Computed values

intermetallic Fe4Rh5Zn (space group P4/mmm), (110) surface plane, 4.2 Å thick / HSEsol / work function 4.6 eV
VCrB2 (vanadium chromium boride) (space group Amm2) / HSE06 / density of states within about 0.4 eV of the Fermi level 0.351 states/eV per atom
TaSn2S3Se3 (space group P3m1), neutral S-on-Se antisite (site 1 of 3), 36-atom cell / rMS-RPBEl / density of states within about 0.4 eV of the Fermi level 0.226 states/eV per atom
Cd4SnS5 (cadmium tin sulfide) (space group I4/mmm), v_{Cd}^{0} (site 1 of 2), 50-atom simulation cell, with respect to the elemental phases / PET-OMat-S (machine-learned potential) / defect formation energy 0.6 eV
AgGeSiP3 (space group P1) / PBEsol / bulk modulus 86 GPa
Ti4SnTe8 (titanium tin telluride) (space group R-3m) / HISS / calculated gap between filled and empty levels 0.000 eV
FeNb2Te5S (space group Cm) / PBEsol+DMFT / largest lasting moment of a d shell in the paramagnet 2.323 μB / largest instantaneous moment of a d shell 2.535 μB
CuClI (space group P-1) / PBEsol+DMFT / largest lasting moment of a d shell in the paramagnet 0.014 μB / largest instantaneous moment of a d shell 0.308 μB / mass enhancement of the quasiparticles 1.004
MgHgSe2 (space group Pmn21), Cl substituting for Se (next to 1 Hg and 3 Mg), 1 in 16 / HSE06 (remark: doubtful: it includes the strain energy of another functional's geometry) / substitution energy 0.3 eV
intermetallic TiW3 (space group Fm-3m), (110) surface plane, 8.9 Å thick / mBEEF / density of states within about 0.2 eV of the Fermi level 0.908 states/eV per atom
ThCuPO (space group P4/nmm), (100) surface, 7.7 Å film / HSEsol / ionization potential 3.5 eV
rutile germanium(IV) oxide (space group P42/mnm), Se_{Ge}, 1/16 substitution / PBEsol / substitution energy 4.4 eV
MgAgP (magnesium silver phosphide) (space group F-43m), (110) surface plane, 8.6 Å thick / TASK / electron affinity 2.7 eV
intermetallic In6Al7 (space group R-3m), Pb_{In} (16-fold site), 1/24 substitution / r2SCAN+SOC / substitution energy 0.2 eV
intermetallic Ti3MnRh2 (space group P4/mmm), W_{Ti} (14-fold site), 1/12 substitution / PBEsol / density of states within about 0.4 eV of the Fermi level 0.835 states/eV per atom
Pb4SSe3 (space group Imm2), Ga substituting for Pb (site 2 of 3), 1 in 16 / PBEsol / substitution energy 0.8 eV
Sr2ZrMnO6 (strontium zirconium manganese oxide) (space group Fm-3m) / r2SCAN (remark: not the ground state) / Poisson's ratio (Hill average) 0.248 / longitudinal speed of sound in a polycrystal 7.650 km/s / transverse speed of sound in a polycrystal 4.425 km/s / elastic Debye temperature 632.0 K
Ge4SSeTe2 (space group R3m), v_{Te}^{0} (site 1 of 2), 32-site supercell / HSE06 / calculated widest gap near the Fermi level 0.651 eV / calculated gap between filled and empty levels 0.651 eV
CdZn2Se3 (space group P21/m), sheet, 2 layers / HSE06+D3 / cleavage energy 0.3 J/m²
Ti3Se (titanium selenide) (space group Pm-3n) / PET-OMat-S (machine-learned potential) / longitudinal speed of sound in a polycrystal 4.906 km/s / transverse speed of sound in a polycrystal 2.285 km/s / elastic Debye temperature 305.0 K
Hf5Zr3N8 (space group P2/m) / r2SCAN / density of states within about 0.4 eV of the Fermi level 0.281 states/eV per atom
BaSrMn2F12 (barium strontium manganese fluoride) (space group R-3m) / RS-DDH / net moment 0.4 μB per atom
In4PbGe3Te4 (space group Pm) / vdW-DF3-opt1 / calculated band gap 0.0 eV
Ba2ScBiO2Te3 (space group Cm) / HSE06 (remark: doubtful: it includes the strain energy of another functional's geometry) / energy of mixing from Ba2Bi2O2Te3 and Ba2Sc2O2Te3 in the C2/m structure 8.714 meV/atom
Sc6P2As3Sb (space group C2/m) / PBEsol / volume 20 Å³ per atom
LiHFeAsO5 (space group P-1), N substituting for O (site 4 of 5), 1 in 20 / r2SCAN (remark: not the ground state) / net spin moment of the cell 19 μB / largest spin moment on one atom 4.129 μB
ScHf2N3 (space group P-3m1), (10-10) surface, 5.5 Å film / SOGGA / density of states within about 0.2 eV of the Fermi level 0.422 states/eV per atom
NbCo2Te3 (niobium cobalt telluride) (space group P21/m), sheet, 2L / rVV10 (remark: doubtful: differences from other cells or methods may come from unequal k-meshes, smearings or other settings) / spin polarisation near the Fermi level -41.56 %
Zr3NbBi (space group C2/m), (001) surface, 11.0 Å film / r2SCAN / mean distance to the nearest neighbour 2.993 Å / distance between the film's outermost nuclei 9.268 Å / shortest distance between two atoms 2.910 Å
KMgSbBr6 (space group P312) / r2SCAN / energy of formation -1.4 eV per atom
intermetallic Co2NiCu (space group R3m), (11-20) surface plane, 3.7 Å thick / r2SCAN / net moment 1.2 μB per atom
Cs3ClBr2 (space group P-3m1), (10-10) surface plane, 13.0 Å thick / HSE06 / mean distance to the nearest neighbour 3.428 Å / distance between the film's outermost nuclei 11.61 Å / shortest distance between two atoms 3.248 Å